Within r²SCAN+rVV10, the reaction O-[C6H15Si]* + Hf(NMe2)4 → O-Hf(NMe2)3* + [C6H15Si]NMe2 (Hf(NMe2)4 = tetrakis(dimethylamido)hafnium) at a full inhibitor layer of butyl(dimethylamino)dimethylsilane (bound by SiMe2(nBu)(NMe2) + H* → SiC6H15* + C2H7N; 2.5 per nm²), less one molecule per cell, on OH-terminated amorphous HfO2 (6.7 OH nm⁻²) (1.19 nm² supercell) (remark: not checked against measurements; one patch of a glass that a learned potential made; other bonds change too) is found to have a ΔE_rxn (separated reactants → adsorbed products) of -0.05 eV and a reaction energy from the separated reactants to the separated products of -1.05 eV.